| Crystal | Functional | ΔG_seg at grain boundaries [eV] | Lowest site segregation energy ΔE_seg [eV] | Lattice volume expansion per solute atom [Å3] |
|---|---|---|---|---|
| Cu host with Ga solute at T = 550 K | r²SCAN | -0.226 | -0.296 | 2.93 |
| Ag host with Bi solute at T = 700 K | r²SCAN | -0.314 | -0.623 | 12.8 |
| Cu host with Y solute at T = 450 K | r²SCAN | -1.48 | -1.65 | 16.6 |
| Al host with Rh solute at T = 550 K | r²SCAN | -0.474 | -0.704 | -6.88 |
| Cu host with Pt solute at T = 650 K | r²SCAN | -0.169 | -0.396 | 4.86 |
| Cu host with Se solute at T = 600 K | r²SCAN | -0.819 | -1.11 | 7.65 |
| Zn in Cu at 600 K | r²SCAN | -0.132 | -0.183 | 1.91 |
| Ag host with Pd solute at T = 650 K | r²SCAN | -0.023 | -0.025 | -3.04 |
| Bi in Al at 900 K | r²SCAN | -1.02 | -1.46 | 19.3 |
| Al host with Br solute at T = 600 K | r²SCAN | -1.57 | -1.93 | 12.8 |
| Al host with B solute at T = 600 K | r²SCAN | -0.772 | -1.06 | 10.8 |
| Al host with Co solute at T = 400 K | r²SCAN | -0.705 | -1.09 | -11.0 |